[PBE0-D3(BJ)//ωB97X-D3(BJ)] gas-phase dissociation ZnMe(CH2tBu) → Zn(CH2tBu) + CH3 (remark: not checked against measurements): bond dissociation energy at 0 K = 3.00 eV
[r²SCAN+rVV10] shorted FeCAP made of (001)-oriented Pca21 HfO2 and (0001)-oriented, nitrogen-terminated MoN electrodes, 8 cation planes thick, NiAs-type MoN strained to fit the film, abrupt single-domain model, polarization counted from cubic fluorite, polarity named as it started, at the interface that the polarization points toward (remark: not checked against measurements; the electrode is strained by up to 5.7%; the film didn't stay uniform, so its phase and any polarization are only the starting ones; an electrode reconstructed; the film reconstructed here): d(outermost film cations–first electrode plane) = 1.95 Å, interface-plane rumpling on the electrode side = 0.21 Å, σ_Bader (electrode half next to the interface) = -4.10 e/nm², mean Bader charge q_Bader of the film's outermost O = -1.24 e, largest outward offset of the film's O from its terminal cation layer = 0.18 Å
[r²SCAN+rVV10//rev-vdW-DF2] elementary step CH3C(C)O* + O* → CH2C(C)O* + OH* on Mo(321) (remark: the same calculation in rev-vdW-DF2 missed its lab check): reaction barrier referenced to the separately adsorbed reactants = 1.40 eV
[HSE06 on r²SCAN geometries] amorphous In-Ga-Zn oxide (In:Ga:Zn = 5:1:6), O atom (bonded to 2 Ga and 2 Zn at 1.83 to 2.49 Å), defect-free, quenched sample 3 (remark: such values missed their lab check; a learned potential made the glass): NQCC C_Q for ¹⁷O = 4.83 MHz
[RPBE//r²SCAN+rVV10] hydroxylated monoclinic ZrO2(001) with 7.5×10¹⁴ cm⁻² bridging OH groups, reaction O-H* + Zr(NMe2)4 → O-Zr(NMe2)3* + HNMe2 (first ligand exchange), cell cross-section 1.07 nm² parallel to the surface (remark: not checked against measurements; includes a rearrangement after desorption; other bonds change too): desorption energy of the volatile product = -0.47 eV
[rev-vdW-DF2] ML GaS atop polar ML CuInP2S6, √3×√3-on-1×1 heterostructure, rotation angle θ = 30°, misfit strain in the polar layer, which is polarized away from the GaS on its Cu-free side (remark: not checked against measurements): binding energy per area between adjacent layers = 15.72 meV/Å², interlayer distance between facing atomic planes = 3.150 Å, electrostatic potential jump across the slab, top minus bottom vacuum = -0.409 V
[PBEsol on HSE06 geometries] bixbyite indium oxide, Ti_In–V_In pair, charge -1, spin 1/2, on the In site with 6 O at a mean 2.18 Å and the In site with 6 O at a mean 2.19 Å, about C1 symmetry, nucleus: In with 6 O at 2.10 to 2.27 Å, 2.27 Å from the atom with the most spin (remark: this charge is never the stable one): ¹¹⁵In nuclear quadrupole coupling constant = -97.3 MHz, site spin magnetisation (Voronoi-cell integration) = -0.006 electrons
[RPBE//r²SCAN+rVV10] Si(100)-(2×1), with one H on each dimer atom, reaction Si-H* + SiH(NMe2)3 → Si-SiH(NMe2)2* + HNMe2 (ligand exchange on a hydrogen-ended surface), 1.18 nm² cell (remark: not checked against measurements): adsorption energy of the reactant before it reacts (negative values mean binding) = 0.39 eV, net reaction energy including product desorption, from separated reactants to separated products = 0.70 eV, reaction energy ΔE, separated reactants → adsorbed products (before desorption) = 0.88 eV, desorption energy of the volatile product = -0.18 eV
[transition-state theory on ωB97M-V//r²SCAN+rVV10] amorphous HfO2 surface bearing 6.7 OH groups per nm², reaction O-H* + HfCl4 → O-HfCl3* + HCl at a full inhibitor layer of trimethoxy(phenyl)silane (bound by SiPh(OMe)3 + H* → SiC8H11O2* + CH4O; 2.5 per nm²), surface cell area 1.19 nm², p = 10 Pa (remark: not checked against measurements; an unconfirmed saddle; one patch of a glass that a learned potential made; other bonds change too; with estimated vibrations): E_a(from adsorbed state, 250 °C) in the Arrhenius rate law = 1.41 eV, lg(k/s⁻¹) for the reaction starting from the adsorbed state, 250 °C = -0.4, base-10 logarithm of the reverse rate coefficient in s⁻¹ at 250 °C = 8.4, log10 of the reactive uptake coefficient at 250 °C = -8.2
[HSE] alpha-Al2O3 [R-3c], Ge on Al's site next to a vacancy of O, charge -2, spin 1/2, about C1 symmetry, nucleus: Ge with 2 O at 2.13 to 2.41 Å and 2 Al at 2.34 to 2.36 Å, part of the defect and with the most spin (remark: the sign means little, as η is near 1): germanium-73 quadrupole coupling constant (QCC) = 204 MHz, η_EFG = 0.98
[optB88-vdW//r²SCAN+rVV10] W (110), bare, (cyclopentadienyl)tris(dimethylamido)hafnium adsorbed on a full inhibitor layer of diethyl sulfide (bound by Et2S → C2H5S* + C2H5*; 2.7 per nm²), less one molecule per cell,, cell footprint 1.48 nm² (remark: not checked against measurements; the inhibitors move aside, over an unknown barrier): adsorption energy of the intact molecule, negative when bound = -1.19 eV
[GGA-PBEsol] polar orthorhombic (Pca21) Hf0.5Zr0.5O2 with Bi on 18.8% of the cation sites and compensating vacancies on 4.69% of the O sites, stress-free, one quasi-random Hf13Zr13Bi6O61 cell, single domain, axis 1 the long one and 3 along the polarization as counted from fluorite (remark: not checked against measurements; the polar phase is strongly distorted): film piezoelectric modulus d33,f under substrate clamping, along c = -0.45 pm/V
[LAK ΔSCF on r²SCAN geometries] amorphous In-Ga-Zn oxide (In:Ga:Zn = 3:1:1), O atom (neighbours Ga at 1.83 Å (which has 4 O), Ga at 1.89 Å (5 O), Zn at 1.97 Å (5 O)), defect-free, quenched sample 4 (remark: not checked against measurements; a learned potential made the glass): O 1s chemical shift in binding energy, referenced to the average of all O sites in the defect-free film = 0.32 eV
[RPBE//rev-vdW-DF2] reaction Ir(Cp)* + O* → Ir(cyclo[CCHCHCHCH])* + OH* on Ir(111) (remark: this method puts whole depositions too far uphill): Δ_rE for separately adsorbed species = 1.60 eV
[optB88-vdW//rev-vdW-DF2] RhCl(PF3)2* on H-precovered Rh(111), 5.1 H nm⁻², 1.57 nm² of surface per periodic cell (remark: the same calculation in rev-vdW-DF2 missed its lab check on clean surfaces; it may split as it lands): E_ads (negative if bound) = -3.32 eV, shift in adsorption energy vs. the clean surface (positive if weaker) = 0.07 eV
[r²SCAN+rVV10//rev-vdW-DF2] the reaction SiCl2I* → SiClI* + Cl* on Mo/Si-terminated tetragonal MoSi2(110) (remark: not checked against measurements): Δ_rE for separately adsorbed species = 0.04 eV
[LAK] La-for-Hf substitution in a monoclinic HfO2(001) stack with Ti3AlC(001) electrodes on both sides, interface #1, 5.3 Å from the electrode's outermost atomic layer, in the monoclinic phase of HfO2, CN = 7 (O), 7.5×10¹³/cm² (remark: one site in one model): q at E_F of the electrode = -1 e, Bader charge transfer from defect to electrode, in electrons gained by the electrode = -0.24, net atomic charge of La from Bader analysis = 2.17 e
[rev-vdW-DF2 on r²SCAN+rVV10 geometries] one Pt atom on a substrate-free 1H-MoSe2 single layer with an isolated Se vacancy in the upper atomic plane of Se (remark: the same calculation in r2SCAN+rVV10 missed its lab check): E_sheet + E_free atom − E_sheet+atom at the most stable site = 5.84 eV, relative energy of the permeation transition state (reference: isolated atom) = -1.51 eV, energy change from an adatom on the pristine sheet to the most stable site = -2.90 eV, energy relative to an adatom on the pristine sheet at the transition state for passing through = 1.44 eV
[ωB97M-V//r²SCAN+rVV10 with a CCSD(T) cluster correction] silanol-terminated SiO2(101) in the α-cristobalite structure, α_OH = 4.9 OH/nm² (single silanols only), reaction O-H* + SiMe3(NHSiMe3) → O-SiMe3* + SiMe3(NH2) (first ligand exchange), cell cross-section 1.63 nm² parallel to the surface (remark: not checked against measurements): adsorption energy of the reactant before it reacts (negative values mean binding) = -0.90 eV, net reaction energy including product desorption, from separated reactants to separated products = -0.74 eV, reaction energy ΔE, separated reactants → adsorbed products (before desorption) = -1.30 eV, desorption energy of the volatile product = 0.56 eV
[r²SCAN+rVV10] Ga0.75Sc0.25N (wurtzite), B content 8.33% of cation sites, no applied stress, one SQS realization with cell contents Ga32Sc12B4N48 (remark: not checked against measurements): piezoelectric coupling coefficient k_t^2 = 7.5 %
[r²SCAN+rVV10] organosilicate glass (SiCOH) with two methyl groups to three Si (modelled as Si27C18O45H54), reaction Si-O + H2S → Si-SH + H-O of one molecule with one Si-O bond, at one 1.63 Å bond picked for a low transition state, with the attacked Si bonded to 4 O, and the leaving O to 2 Si at an angle of 126° to the bond, before the molecule comes (remark: the glass is a bond-switching model): atoms-in-molecules (AIM) charge on the Si undergoing attack = 3.26 e, partial charge (Bader) on the leaving O = -1.64 e
[r²SCAN+rVV10] 180° domain wall on the (010) plane of Pca2_1 Hf0.5Zr0.5O2, with the tetragonal pattern reversed and the polar layers shifted by half a cell, cations ordered in planes that alternate along c, at +1% biaxial strain across the polar axis (remark: not checked against measurements): calculated E_g (of a single domain, on the supercell's k-mesh) = 4.5 eV, calculated E_g (with the walls, on the supercell's k-mesh) = 4.0 eV, VBM shift relative to a single domain = 0.34 eV, conduction band edge energy referenced to the single-domain conduction band edge = -0.15 eV
[r²SCAN (VASP)] SiC [P63mc], Se on Si's site at the quadruple Shockley stacking fault (4,4) on (0001), 4H polytype, Zhdanov numbers counted towards the Si face, charge 0: relaxation volume far from the fault = 8.8 Å3
[r²SCAN+rVV10] amorphous MoO3 with 4.1 × 10¹⁴ OH/cm² (model of Mo native oxide), reaction Ru(tmm)(CO)3 → Ru(tmm)(CO)2* + CO (Ru(tmm)(CO)3 = tricarbonyl(trimethylenemethane)ruthenium) at a full inhibitor layer of 3-hexyne (bound by hexyne + H* → C6H11*; 2.7 per nm²), less one molecule per cell,, cell footprint 1.46 nm² (remark: an unconfirmed saddle; one patch of a glass that a learned potential made): net Bader charge of the reacting O atom at the TS = -0.84 e, net Bader charge of the reacting Ru atom at the TS = 0.86 e, net Bader charge of the reacting C atom at the TS = 1.18 e